Simulation summary

r2SCAN+rVV10 run on C₁₀H₁₂Br₄CoN₂ (P1̄) finished: ⟨V_Bader⟩(N) = 13.4 Å3, ⟨V_Bader⟩(H) = 5.5 Å3, ⟨V_Bader⟩(Co) = 13.8 Å3, ⟨V_Bader⟩(C) = 11.1 Å3, ⟨V_Bader⟩(Br) = 40.1 Å3
r2SCAN+rVV10 run on Sb2CNS3F11 (P-1) finished: ⟨V_Bader⟩(Sb) = 8.3 Å3, ⟨V_Bader⟩(C) = 7.6 Å3, ⟨V_Bader⟩(N) = 15.3 Å3, ⟨V_Bader⟩(S) = 21.4 Å3, ⟨V_Bader⟩(F) = 15.9 Å3
DFT (r2SCAN) run on ruthenium aluminum boride Ru₂AlB₂ (I4/mmm) finished: ⟨V_Bader⟩(Ru) = 17.4 Å3, ⟨V_Bader⟩(Al) = 5.5 Å3, ⟨V_Bader⟩(B) = 6.7 Å3
r2SCAN+U run on MoNaSiO₅ (C2/c) finished: ⟨V_Bader⟩(Na) = 8.5 Å3, ⟨V_Bader⟩(Mo) = 9.2 Å3, ⟨V_Bader⟩(Si) = 2.8 Å3, ⟨V_Bader⟩(O) = 15.0 Å3
DFT (r2SCAN) run on ZrV8W3 (P3m1) finished: ⟨V_Bader⟩(Zr) = 13.7 Å3, ⟨V_Bader⟩(V) = 12.4 Å3, ⟨V_Bader⟩(W) = 21.0 Å3
DFT (r2SCAN) run on intermetallic V₃W₃Sn₂ (R32) finished: ⟨V_Bader⟩(V) = 10.9 Å3, ⟨V_Bader⟩(W) = 18.6 Å3, ⟨V_Bader⟩(Sn) = 18.8 Å3
DFT (r2SCAN) run on Cs2LiF3 (C2/m) finished: ⟨V_Bader⟩(Cs) = 34.0 Å3, ⟨V_Bader⟩(Li) = 2.9 Å3, ⟨V_Bader⟩(F) = 17.6 Å3
DFT (r2SCAN) run on yttrium palladium phosphide YPd₅P₂ (Immm) finished: ⟨V_Bader⟩(Y) = 15.4 Å3, ⟨V_Bader⟩(Pd) = 16.9 Å3, ⟨V_Bader⟩(P) = 14.9 Å3
DFT (r2SCAN) run on Ni₄Y₂Ge₃Si (P4̄m2) finished: ⟨V_Bader⟩(Y) = 14.7 Å3, ⟨V_Bader⟩(Ni) = 14.5 Å3, ⟨V_Bader⟩(Ge) = 17.4 Å3, ⟨V_Bader⟩(Si) = 15.1 Å3
DFT (r2SCAN) run on lead lutetium sulfide PbLu₂S₄ (Pnma) finished: ⟨V_Bader⟩(Pb) = 23.7 Å3, ⟨V_Bader⟩(Lu) = 13.8 Å3, ⟨V_Bader⟩(S) = 28.4 Å3
r2SCAN+rVV10 run on Pr2Co2I (P63/mmc) finished: ⟨V_Bader⟩(Pr) = 23.2 Å3, ⟨V_Bader⟩(Co) = 19.4 Å3, ⟨V_Bader⟩(I) = 40.6 Å3
DFT (r2SCAN) run on intermetallic Y₂Ni₄InGa₃ (P4̄m2) finished: ⟨V_Bader⟩(Y) = 15.6 Å3, ⟨V_Bader⟩(Ni) = 16.5 Å3, ⟨V_Bader⟩(In) = 19.6 Å3, ⟨V_Bader⟩(Ga) = 16.9 Å3
DFT (r2SCAN) run on Ta2WFe (P4/mmm) finished: ⟨V_Bader⟩(Ta) = 14.9 Å3, ⟨V_Bader⟩(W) = 18.6 Å3, ⟨V_Bader⟩(Fe) = 14.6 Å3
r2SCAN+rVV10 run on cesium protactinium selenide Cs₃PaSe₄ (Cmmm) finished: ⟨V_Bader⟩(Cs) = 40.6 Å3, ⟨V_Bader⟩(Pa) = 21.0 Å3, ⟨V_Bader⟩(Se) = 40.7 Å3
DFT (r2SCAN) run on intermetallic La₂Ni₃Sn₅ (Ibam) finished: ⟨V_Bader⟩(La) = 23.0 Å3, ⟨V_Bader⟩(Ni) = 16.8 Å3, ⟨V_Bader⟩(Sn) = 24.1 Å3
DFT (r2SCAN) run on intermetallic Ti₅Nb₅Sn₆ (Amm2) finished: ⟨V_Bader⟩(Ti) = 12.0 Å3, ⟨V_Bader⟩(Nb) = 19.1 Å3, ⟨V_Bader⟩(Sn) = 25.1 Å3
DFT (r2SCAN) run on indium aluminum nitride InAl₂N₃ (Cc) finished: ⟨V_Bader⟩(In) = 14.3 Å3, ⟨V_Bader⟩(Al) = 3.9 Å3, ⟨V_Bader⟩(N) = 16.4 Å3
DFT (r2SCAN) run on AlCuSeS (I2₁2₁2₁) finished: ⟨V_Bader⟩(Cu) = 14.5 Å3, ⟨V_Bader⟩(Al) = 5.8 Å3, ⟨V_Bader⟩(Se) = 31.6 Å3, ⟨V_Bader⟩(S) = 27.8 Å3
DFT (r2SCAN) run on intermetallic Y₃Mg₃Au₂Zn (P6̄2m) finished: ⟨V_Bader⟩(Y) = 17.5 Å3, ⟨V_Bader⟩(Mg) = 8.7 Å3, ⟨V_Bader⟩(Au) = 41.2 Å3, ⟨V_Bader⟩(Zn) = 42.4 Å3
r2SCAN+rVV10 run on K2Pb2SeS2 (C2/m) finished: ⟨V_Bader⟩(K) = 21.8 Å3, ⟨V_Bader⟩(Pb) = 34.5 Å3, ⟨V_Bader⟩(Se) = 42.7 Å3, ⟨V_Bader⟩(S) = 33.9 Å3
r2SCAN+rVV10 run on indium tin telluride In₂Sn₂Te₅ (C2/m) finished: ⟨V_Bader⟩(In) = 25.4 Å3, ⟨V_Bader⟩(Sn) = 25.8 Å3, ⟨V_Bader⟩(Te) = 44.2 Å3
DFT (r2SCAN) run on calcium nickel gallium phosphide Ca₂Ni₇GaP₃ (I4̄m2) finished: ⟨V_Bader⟩(Ca) = 12.0 Å3, ⟨V_Bader⟩(Ni) = 12.8 Å3, ⟨V_Bader⟩(Ga) = 11.8 Å3, ⟨V_Bader⟩(P) = 17.7 Å3
r2SCAN+U run on rubidium chromium fluoride Rb₂CrF₅ (Pnma) finished: ⟨V_Bader⟩(Rb) = 24.2 Å3, ⟨V_Bader⟩(Cr) = 7.5 Å3, ⟨V_Bader⟩(F) = 14.6 Å3
r2SCAN+rVV10 run on C₈H₉NO₂S (P1̄) finished: ⟨V_Bader⟩(C) = 9.7 Å3, ⟨V_Bader⟩(H) = 4.8 Å3, ⟨V_Bader⟩(O) = 16.7 Å3, ⟨V_Bader⟩(N) = 13.4 Å3, ⟨V_Bader⟩(S) = 26.2 Å3